Simulation summary

Calculations on a (100)-oriented Pd5Ni2 surface (space group #139) (4.0 Å film) with DFT-PBEsol yield a work function of 4.7 eV.
Calculations on the (001) surface of CuPdBiSe3 (space group P212121) (13.3 Å film) with r2SCAN+D3(BJ)-ATM+SOC (remark: doubtful: it includes the strain energy of another functional's geometry) yield a surface energy of 0.4 J/m^2.